Q: What does r2SCAN+rVV10 give for AgGaSeTe [I2₁2₁2₁, #24]?
A: The net magnetization is 0.00 μB/atom.

Q: What does rev-vdW-DF2 give for Au₂Se₄SnSr [I222, #23]?
A: The net magnetization is 0.00 μB/atom.

Task: estimate the r²SCAN result for Ga₂Ge₃O₁₆Zn₇ [P2, #3].
Answer: net magnetization 0.00 μB/atom

Q: What does r²SCAN give for BaC₃Hf₁₂N₁₂ [C2/m, #12]?
A: The net magnetization is 0.00 μB/atom.

Task: estimate the r2SCAN+rVV10 result for CsI₁₂Rb₃Sn₄ [Im3̄, #204].
Answer: net magnetization 0.00 μB/atom

Task: estimate the HSE06 result for IrSe₄TlZn₂ [P3̄m1, #164].
Answer: net magnetization 0.00 μB/atom

Task: estimate the r2SCAN+D4 result for BiS₂SbTe [Pnma, #62].
Answer: net magnetization 0.00 μB/atom

Q: What does r2SCAN+rVV10 give for CsAgTe [C2/m]?
A: The net magnetization is 0.00 μB/atom.

Task: estimate the r²SCAN result for Os₄Ti₅ [R3̄, #148].
Answer: net magnetization 0.00 μB/atom

Q: What does r2SCAN+rVV10 give for Hg₂In₅K₈Te₁₆V [P4̄2m, #111]?
A: The net magnetization is 0.00 μB/atom.

Task: estimate the r2SCAN+rVV10 result for VO(PO4) [P4/n].
Answer: net magnetization 0.00 μB/atom

Q: What does r²SCAN give for Ca2Pb2YInTe6 [C2/m]?
A: The net magnetization is 0.00 μB/atom.

Task: estimate the r²SCAN result for Mn4CoBi2 [I4/mcm].
Answer: net magnetization 2.33 μB/atom

Task: estimate the r²SCAN result for AlGaMgTe₄ [I4̄, #82].
Answer: net magnetization 0.00 μB/atom

Task: estimate the r²SCAN result for Ca2Bi2O7 [Imma].
Answer: net magnetization 0.00 μB/atom

Task: estimate the r²SCAN result for Al2TeO6 [Pnma].
Answer: net magnetization 0.00 μB/atom